Simulation summary

gas-phase reaction ZrCp2H2 → ZrCp2H + H | a collision-limit estimate on r²SCAN-D4//PBE0-D3(BJ) (remark: not checked against measurements) | log10(k∞,max/s⁻¹) at 200 °C: -13.7 | log10(k∞,max/s⁻¹) at 300 °C: -8.3 | log10(k∞,max/s⁻¹) at 400 °C: -4.5
the gas-phase dissociative electron attachment e⁻ + TaI3 → TaI2⁻ + I | r²SCAN-D4//ωB97X-D3(BJ) (remark: not checked against measurements; includes a large, rough spin-orbit shift; a ground state's spin is unsure) | thermodynamic threshold energy at 0 K: 1.88 eV
breaking of the Si-N bond by OH⁻(aq) in SiN_x modeled as the cluster Si(OH)₃-NH₂, 3 additional explicit water molecules, 1 M etchant, associative mechanism | ωB97M-V/SMD//B3LYP-D4 (remark: this method missed its lab check) | ΔG of the reactant complex vs. separated reactants (25 °C): -5.0 kJ mol⁻¹ | ΔG_TS1 relative to the sum of the isolated reactants (Si–O bond making, T = 25 °C): 41.7 kJ mol⁻¹ | G_rel of the 1st intermediate (adduct, T = 25 °C, referenced to separated reactants): 16.7 kJ mol⁻¹ | relative Gibbs energy of TS2 (hydrogen transfer, 25 °C, separated reactants as zero): 32.5 kJ mol⁻¹ | Gibbs free energy of the second intermediate (adduct) relative to the separated reactants at 25 °C: 3.4 kJ mol⁻¹ | G(TS3, H transfer) − G(isolated reactants) at 25 °C: 8.6 kJ mol⁻¹
beta-gallium oxide [C2/m, no. 12], substitutional Tc impurity at the Ga site, Ga site with 4 O ligands, mean bond length 1.84 Å, net spin moment 1 μB when the charge is +3 and 2 μB when it is +2, metastable geometry at charge +2 | DD-r²SCAN (remark: such values missed their lab check) | lattice relaxation energy in charge state +3, starting from the relaxed structure of charge state +2: 1.13 eV | Huang–Rhys factor on the q = +3 potential energy surface, starting from the q = +2 structure: 25 | 1D effective phonon energy ħΩ, charge +3, +3/+2 CCD: 40 meV | lattice relaxation energy in charge state +2, starting from the relaxed structure of charge state +3: 1.20 eV | Huang–Rhys factor on the q = +2 potential energy surface, starting from the q = +3 structure: 26 | 1D effective phonon energy ħΩ, charge +2, +3/+2 CCD: 41 meV